First-principles data

PBEsol on r2SCAN+rVV10 geometries predicts that a freestanding (100)-oriented Hf0.5Zr0.5O2 thin film 6 cation layers thick, cut from the ferroelectric orthorhombic Pca2_1 phase (polar axis c, Hf and Zr in alternate planes, 1×2 cell, bare, doped with 1 La for Hf and 1 F for O per 51 Å² cell, dopants in the middle layers) (remark: not checked against measurements) has a La doping energy relative to hexagonal La2O3 and HF as reactants and monoclinic HfO2 and H2O as products of -0.246 eV per La.

PBEsol on r2SCAN+rVV10 geometries gives a freestanding (100)-oriented ZrO2 thin film 6 cation layers thick, cut from the ferroelectric orthorhombic Pca2_1 phase (polar axis along c, 1×2 cell, no passivation, 1 Zr replaced by La and 1 O replaced by F per 51 Å² cell, dopants in the first cation layer) (remark: not checked against measurements; the doped film is only metastable) a La doping energy relative to hexagonal La2O3 and HF as reactants and monoclinic ZrO2 and H2O as products of -2.235 eV per La and a change in the vacuum level difference across the slab relative to the undoped slab (surface closer to the dopants minus surface farther away) of -0.75 eV.